Calculated properties

* hydrolysis of the Si–H bond of the silicon cluster model SiH(SiH₃)₂-H in water, 6 additional explicit water molecules, pure water, associative mechanism: ωB97M-V/SMD//B3LYP-D4 (remark: this method missed its lab check; the change with temperature is unreliable) Gibbs energy barrier at 80 °C (largest rise from the reactants or any minimum reached first) 125.4 kJ/mol, log10 of the Eyring rate per bond in s⁻¹ (80 °C, in pure water) -5.7, Gibbs energy barrier at 160 °C (largest rise from the reactants or any minimum reached first) 139.5 kJ/mol, log10 of the Eyring rate per bond in s⁻¹ (160 °C, in pure water) -3.9
* aqueous F⁻-induced Si–Si bond cleavage of SiH₂–SiH₂ within the SiH₂(SiH₂)₅ ring, a cluster model for a-Si, plus 3 explicit H2O, etchant conc. 1 M, proceeding associatively: ωB97M-V/SMD//B3LYP-D4 (remark: this method missed its lab check; the change with temperature is unreliable) Gibbs energy barrier at 80 °C (largest rise from the reactants or any minimum reached first) 103.6 kJ/mol, log10 of the Eyring rate per bond in s⁻¹ (80 °C, 1 mol/L of etchant) -2.5
* aqueous Ge(OH)₃-OSiH₃ + HF reaction (Ge–O cleavage, SiGe oxide cluster model), plus 6 explicit H2O, etchant conc. 1 M, proceeding associatively: ωB97M-V/SMD//B3LYP-D4 (remark: this method missed its lab check; the change with temperature is unreliable) Gibbs energy barrier at 80 °C (largest rise from the reactants or any minimum reached first) 49.5 kJ/mol, log10 of the Eyring rate per bond in s⁻¹ (80 °C, 1 mol/L of etchant) 5.5
* oxidation by H₂O₂ in the presence of F⁻ in water of the Si-C bond of Si(OH)F₂-CH₂SiH₃, a molecular model of SiC or SiCO, nonconcerted oxidation, 3 additional explicit H₂O, 1 M preformed etchant complex: ωB97M-V/SMD//B3LYP-D4 (remark: this method missed its lab check; the change with temperature is unreliable; probably too high, as this functional overestimates saddles with a long O-O bond) Gibbs energy barrier at 80 °C (largest rise from the reactants or any minimum reached first) 130.9 kJ/mol, log10 of the Eyring rate per bond in s⁻¹ (80 °C, 1 mol/L of preassociated etchant) -6.5
* the aqueous cleavage of the Si-Si bond of Si(SiH3)F2-SiH3 (a cluster model of silicon) by F⁻, 1 further explicit water, etchant at 1 mol/L, associative path: ωB97M-V/SMD//B3LYP-D4 (remark: this method missed its lab check; the change with temperature is unreliable; rough, as its top isn't a saddle; with so few waters the barrier may be far off) Gibbs energy barrier at 80 °C (largest rise from the reactants or any minimum reached first) 62.9 kJ/mol, log10 of the Eyring rate per bond in s⁻¹ (80 °C, 1 mol/L of etchant) 3.6
* aqueous-phase H₂O₂/HCl oxidation of the Si–Si bond in a SiH(SiH₃)(OH)-SiH₃ cluster representing silicon, nonconcerted oxidation, 3 additional explicit H₂O, 1 M preformed etchant complex: ωB97M-V/SMD//B3LYP-D4 (remark: this method missed its lab check; the change with temperature is unreliable) Gibbs energy barrier at 80 °C (largest rise from the reactants or any minimum reached first) 108.8 kJ/mol, log10 of the Eyring rate per bond in s⁻¹ (80 °C, 1 mol/L of preassociated etchant) -3.2
* solution-phase (water) oxidation of the Si-C bond of Si(OSiH₃)₂(OH)-CH₃, a low-k organosilicate cluster model, by HO₂⁻, reactants plus 3 explicit H2O, etchant conc. 1 M, multistep oxidative route: ωB97M-V/SMD//B3LYP-D4 (remark: this method missed its lab check; the change with temperature is unreliable; probably too high, as this functional overestimates saddles with a long O-O bond) Gibbs energy barrier at 80 °C (largest rise from the reactants or any minimum reached first) 136.0 kJ/mol, log10 of the Eyring rate per bond in s⁻¹ (80 °C, 1 mol/L of etchant) -7.2
* hydrolytic cleavage of the silicon–oxygen bond of the low-k organosilicate model compound Si(CH₃)(OH)₂-OSiH₃ by H₃O⁺ in aqueous acid, 1 extra explicit H2O, 1 M etchant, associative mechanism: ωB97M-V/SMD//B3LYP-D4 (remark: this method missed its lab check; the change with temperature is unreliable; with so few waters the barrier may be far off) Gibbs energy barrier at 80 °C (largest rise from the reactants or any minimum reached first) 86.0 kJ/mol, log10 of the Eyring rate per bond in s⁻¹ (80 °C, 1 mol/L of etchant) 0.1, Gibbs energy barrier at 160 °C (largest rise from the reactants or any minimum reached first) 98.0 kJ/mol, log10 of the Eyring rate per bond in s⁻¹ (160 °C, 1 mol/L of etchant) 1.1
* cleavage of the In–O bond by HCl in water for the InF₂(H₂O)-OIn(OH)₂(H₂O) cluster model of In₂O₃, 1 M pre-complexed etchant, +3 explicit H2O, new metal-ligand bond forms first: ωB97M-V/SMD//B3LYP-D4 (remark: this method missed its lab check; the change with temperature is unreliable; the metal has fewer neighbors than in many solids, so may react far more easily than its film; the metal may hold too few waters; ωB97M-V's barriers on metals are below measured ones; forms with a further bridge, which can be much lower, were left out) Gibbs energy barrier at 80 °C (largest rise from the reactants or any minimum reached first) 40.1 kJ/mol, log10 of the Eyring rate per bond in s⁻¹ (80 °C, 1 mol/L of preassociated etchant) 6.9
* the aqueous cleavage of the Si-O bond of Si(CH2SiH3)(OH)2-OSiH3 (a cluster model of a low-k film or a silane's monolayer) by HF2⁻, 3 further explicit waters, etchant at 1 mol/L, associative path: ωB97M-V/SMD//B3LYP-D4 (remark: this method missed its lab check; the change with temperature is unreliable) Gibbs energy barrier at 80 °C (largest rise from the reactants or any minimum reached first) 64.8 kJ/mol, log10 of the Eyring rate per bond in s⁻¹ (80 °C, 1 mol/L of etchant) 3.3
* Si–Si scission by aqueous N(CH₃)₄⁺/OH⁻ in SiH₂(OH)-SiH₃ (Si cluster model), 3 more waters included explicitly, 1 mol dm⁻³ etchant with its components already associated, proceeds associatively: ωB97M-V/SMD//B3LYP-D4 (remark: this method missed its lab check; the change with temperature is unreliable) Gibbs energy barrier at 80 °C (largest rise from the reactants or any minimum reached first) 54.7 kJ/mol, log10 of the Eyring rate per bond in s⁻¹ (80 °C, 1 mol/L of preassociated etchant) 4.8
* Si–N bond cleavage by aqueous H₂F₃⁻ in the silicon nitride cluster model Si(NHSiH₃)(OH)₂-NHSiH₃, plus 3 explicit H2O, etchant conc. 1 M, proceeding associatively: ωB97M-V/SMD//B3LYP-D4 (remark: this method missed its lab check; the change with temperature is unreliable; ωB97M-V's Si-N barriers are far below those from measured etch rates) Gibbs energy barrier at 80 °C (largest rise from the reactants or any minimum reached first) 62.2 kJ/mol, log10 of the Eyring rate per bond in s⁻¹ (80 °C, 1 mol/L of etchant) 3.7